First-principles data

formula; space group; method; result
Rb3In3RhO8; R-3m; r2SCAN; Rh local moment 0.57 μB
Cs3Na3MnCl8; R-3m, No. 166; r²SCAN+U+rVV10; Mn local moment 4.54 μB
Cu3P2S8; P-3m1; r²SCAN+rVV10; Cu local moment 0.42 μB
KCuRuF6; C2, No. 5; r2SCAN; "Cu local moment 0.64 μB; Ru local moment 0.74 μB"
Ca2CrF6; P21/c, No. 14; r²SCAN+U; Cr local moment 3.12 μB
SrUF6; Fm-3m, No. 225; r²SCAN+U; U local moment 1.67 μB
ScNi9Ge2; P4/mmm, No. 123; r2SCAN; Sc local moment -0.04 μB
HfCrRuAl; F-43m; r2SCAN; "Hf local moment -0.09 μB; Cr local moment 3.06 μB; Al local moment -0.06 μB"
Ag2RuF6; P42/mnm, No. 136; r2SCAN; Ru local moment 1.16 μB
Ta2WMn; Fm-3m, No. 225; r2SCAN; "Ta local moment -0.22 μB; W local moment 0.15 μB; Mn local moment 1.21 μB"
Co2MoGa; Fm-3m, No. 225; r2SCAN; "Co local moment 1.33 μB; Mo local moment 0.44 μB"
CrTi2V3(PO4)6; P1, No. 1; r²SCAN+U; Cr local moment 2.37 μB
Zr6Co23; Fm-3m; r2SCAN; Zr local moment -0.32 μB
NiPt5Ag2; I4/mmm, No. 139; r2SCAN; Ni local moment 1.08 μB
Gd2PuO6; Immm, No. 71; r²SCAN+U; "Gd local moment 6.85 μB; Pu local moment 2.38 μB"
Na3CeF8; Pm-3m; r2SCAN; "Ce local moment -0.04 μB; F local moment 0.13 μB"
LiAgPuCl6; P-31c, No. 163; r²SCAN+rVV10; "Ag local moment -0.03 μB; Pu local moment 3.90 μB"
Li5ThO5; C2/m; r2SCAN; Th local moment 0.09 μB
NiMn2V3(PO4)6; R3, No. 146; r²SCAN+U; Ni local moment 1.72 μB
K3CmSi2O7; P63/mmc, No. 194; r2SCAN; site-projected magnetic moment of curium 6.40 μB
HfNi2Ir; P4/mmm, No. 123; r2SCAN; "Hf local moment -0.04 μB; Ni local moment 0.28 μB; Ir local moment 0.09 μB"
Ca3InO; Pm-3m; r2SCAN; In local moment 0.11 μB
CrNi14Ir; Amm2, No. 38; r2SCAN; "Cr local moment 2.40 μB; Ir local moment 0.22 μB"
C4H14N2O10S2V; P-1; r²SCAN+U+rVV10; V local moment 0.71 μB